Simulation summary

Interstitial N in β-Si3N4 in P63/m (charge -2, spin 1/2, about C1 symmetry, nucleus: N with 3 Si at 1.69 to 1.74 Å, 4.23 Å from the atom with the most spin) was studied in PBEsol on HSE06 geometries (remark: this charge is never the stable one), where its isotropic ¹⁴N hyperfine coupling a equals 3.31 MHz, its axial ¹⁴N hyperfine coupling b (A∥ = a + 2b) equals 1.25 MHz, its quadrupole coupling eQVzz/h of ¹⁴N equals -2.11 MHz and its net spin on the atom (in its Voronoi cell) equals 0.024 electrons. Within DD-PBE0 on HSE06 geometries, a N–H defect pair ($\mathrm{N_{O}}$–$\mathrm{H_{i}}$) in sinoite (disilicon dinitride oxide) (charge +1, spin 1/2, about Cs symmetry, nucleus: N with 3 Si at 1.70 to 1.74 Å, 2.7 Å from the atom with the most spin, mean of 2 alike) is found to have an isotropic ¹⁴N hyperfine coupling a of 8.52 MHz, an axial ¹⁴N hyperfine coupling b (A∥ = a + 2b) of 6.25 MHz, a quadrupole coupling eQVzz/h of ¹⁴N of -1.52 MHz and a net spin on the atom (in its Voronoi cell) of 0.111 electrons. Within DFT-HSE06, Li replacing Ga (LiGa) in gallium nitride (charge +1, spin 3/2, about Cs symmetry, nucleus: N with 3 Ga at 1.91 to 1.92 Å and 1 Li at 1.95 Å, 3.35 Å from the atom with the most spin) (remark: a lower, rearranged state exists; the ground state is unsure) is found to have an isotropic ¹⁴N hyperfine coupling a of 3.58 MHz, an axial ¹⁴N hyperfine coupling b (A∥ = a + 2b) of 2.24 MHz, a quadrupole coupling eQVzz/h of ¹⁴N of -0.72 MHz, a field-gradient asymmetry η of 0.06, a net spin on the atom (in its Voronoi cell) of 0.162 electrons and a net s spin on the atom (in its PAW sphere) of 0.006 electrons. Within DFT-HSE06, a vacancy–H defect pair ($\mathrm{V_{Al}}$–$\mathrm{H_{i}}$) in aluminum nitride (charge +1, spin 3/2, about Cs symmetry, nucleus: N with 4 Al at 1.89 Å, 2.88 Å from the atom with the most spin, mean of 2 alike) (remark: a state with opposed spins is lower; the ground state is unsure) is found to have an isotropic ¹⁴N hyperfine coupling a of 1.25 MHz, an axial ¹⁴N hyperfine coupling b (A∥ = a + 2b) of 0.87 MHz, a quadrupole coupling eQVzz/h of ¹⁴N of 0.18 MHz, a field-gradient asymmetry η of 0.51, a net spin on the atom (in its Voronoi cell) of 0.044 electrons and a net s spin on the atom (in its PAW sphere) of 0.002 electrons. Within DFT-HSE06, N replacing O (NO) in α-quartz silica (charge 0, spin 1/2, about C1 symmetry, nucleus: N with 2 Si at 1.70 to 1.71 Å, part of the defect and with the most spin) is found to have an isotropic ¹⁴N hyperfine coupling a of 23.2 MHz, an axial ¹⁴N hyperfine coupling b (A∥ = a + 2b) of 39.9 MHz, a quadrupole coupling eQVzz/h of ¹⁴N of 5.88 MHz, a field-gradient asymmetry η of 0.57, a net spin on the atom (in its Voronoi cell) of 0.880 electrons and a net s spin on the atom (in its PAW sphere) of 0.019 electrons. Within DD-PBE0 on HSE06 geometries, C replacing N (CN) in zinc blende boron nitride (charge 0, spin 1/2, about C3v symmetry, nucleus: N with 4 B at 1.56 to 1.59 Å, 2.5 Å from the atom with the most spin, mean of 3 alike) is found to have an isotropic ¹⁴N hyperfine coupling a of 6.55 MHz, an axial ¹⁴N hyperfine coupling b (A∥ = a + 2b) of 3.22 MHz, a quadrupole coupling eQVzz/h of ¹⁴N of 0.31 MHz and a net spin on the atom (in its Voronoi cell) of 0.051 electrons.